First-principles data

Within r2SCAN+SOC, neutral V_{Li} in monoclinic K₂Li₂HfSe₄ in C2/m (27-atom cell, from the pure elements) (remark: doubtful: it includes the strain energy of another functional's geometry) is found to have a formation energy of 3.03 eV. Neutral Vac_{V} (site 1 of 3) in trigonal V₁₀Si₆C in P3̄1m (34-atom cell, from the pure elements) was studied in PET-OMAD-S (machine-learned potential), where its formation energy equals 2.04 eV. Neutral V_{Mg} (4-fold site) in orthorhombic Mg₅Zn₂In in Fmmm (32-atom cell, from the pure elements) was studied in vdW-DF (remark: doubtful: it includes the strain energy of another functional's geometry), where its formation energy equals 0.82 eV. Within DFT-PBEsol, neutral Li_{Al} in cubic Li₂PtAl in F4̄3m (64-atom cell, from the pure elements) is found to have a formation energy of 1.11 eV. Within DFT-HSE06, neutral V_{N} (next to 2 Ge, 1 Hf and 1 Si) in rhombohedral HfGe₃Si₂N₈ in R3m (28-atom cell, from the pure elements) (remark: doubtful: it includes the strain energy of another functional's geometry) is found to have a formation energy of 3.14 eV. Within DFT (LDA), neutral Hfᵢ in cubic ordered BaHf₀.₅Zr₀.₅O₃ in Fm3̄m (40-atom cell, from the pure elements) (remark: doubtful: it includes the strain energy of another functional's geometry) is found to have a formation energy of 6.85 eV. Within DFT-PBEsol, a neutral Ag vacancy (site 2 of 3) in Ag6TaNbS8 in P-4m2 (32-atom cell, from the pure elements) is found to have a formation energy of 1.04 eV. A neutral Cu-on-Zn antisite in AuCu2Zn in P4/mmm (32-atom cell, from the pure elements) was studied in MS-B86bl (remark: doubtful: it includes the strain energy of another functional's geometry), where its formation energy equals 0.32 eV. Within rVV10, neutral Vac_{Te} (site 5 of 7) in monoclinic WV₃SeTe₇ in Cm (36-atom cell, from the pure elements) (remark: doubtful: it relaxed to a cell whose proportions differ from the given one's by over 8%) is found to have a formation energy of 0.83 eV. Within DFT-PBEsol, neutral Hᵢ in orthorhombic YZr₃N₄ in Cmmm (32-atom cell, from the pure elements) is found to have a formation energy of 1.13 eV. Neutral V_{Zn} (4-fold site) in tetragonal Sr₂Au₄AgZn₃ in P4̄m2 (30-atom cell, from the pure elements) was studied in DFT-r2SCAN, where its formation energy equals 0.74 eV. Within DFT-r2SCAN, neutral V_{Pd} (5-fold site) in tetragonal La₂Pd₃Zn₄Al in P4̄m2 (30-atom cell, from the pure elements) is found to have a formation energy of 1.62 eV. A neutral Cd-on-As antisite in CdSiAs2 in P-4m2 (32-atom cell, from the pure elements) was studied in DFT-HSE06 (remark: doubtful: it includes the strain energy of another functional's geometry), where its formation energy equals 1.45 eV. Within DFT-HSE06, neutral In_{Ni} (next to 2 Au, 3 In and 3 Sn) in trigonal InAuNiSn in P3m1 (36-atom cell, from the pure elements) (remark: doubtful: it includes the strain energy of another functional's geometry) is found to have a formation energy of 1.31 eV. Within DFT-r2SCAN, neutral V_{Ta} (14-fold site) in monoclinic Zr₂Ta₃Si₄ in P2₁/c (36-atom cell, from the pure elements) is found to have a formation energy of 3.26 eV. Neutral V_{Se} (site 1 of 4) in trigonal TaPt₂S₂Se₄ in P3m1 (36-atom cell, from the pure elements) was studied in DFT (LDA) (remark: doubtful: it includes the strain energy of another functional's geometry), where its formation energy equals 1.85 eV. Within MS-PBEl, neutral V_{Ru} in monoclinic NaSr₂RuO₆ in P2₁/c (40-atom cell, from the pure elements) (remark: doubtful: it includes the strain energy of another functional's geometry) is found to have a formation energy of 9.76 eV. A neutral V vacancy (next to 2 S, 2 Se and 8 V) in V5Se2S2 in C2/m (27-atom cell, from the pure elements) was studied in DFT-PBEsol, where its formation energy equals 1.83 eV. A neutral Sn-on-Se antisite (site 4 of 4) in Sn3PtS4Se4 in P3m1 (48-atom cell, from the pure elements) was studied in PET-OMat-S (machine-learned potential) (remark: doubtful: it includes the strain energy of another functional's geometry), where its formation energy equals 0.80 eV. Neutral P_{As} in orthorhombic ordered Ga₀.₅Al₀.₅P₀.₇₅As₀.₂₅ in Cmm2 (32-atom cell, from the pure elements) was studied in MS-PBEl (remark: doubtful: it includes the strain energy of another functional's geometry), where its formation energy equals -0.30 eV. Within DFT-PBEsol, neutral Heᵢ in hexagonal ordered Mg₀.₆₂₅Zn₀.₃₇₅ in P6₃/mcm (32-atom cell, from the pure elements) is found to have a formation energy of 1.21 eV. Within DFT-PBEsol, neutral V_{Ga} in monoclinic TiGaF₅ in C2/c (28-atom cell, from the pure elements) (remark: doubtful) is found to have a formation energy of 0.88 eV. Within DFT-r2SCAN, neutral Mo_{Nb} (next to 6 Se) in orthorhombic NbMoSSe₃ in Pmm2 (24-atom cell, from the pure elements) (remark: doubtful: it includes the strain energy of another functional's geometry) is found to have a formation energy of 0.60 eV. Neutral Pd_{Pt} in tetragonal FePtPdCu in I4̄m2 (32-atom cell, from the pure elements) was studied in mBEEF (remark: doubtful: it includes the strain energy of another functional's geometry), where its formation energy equals 0.28 eV.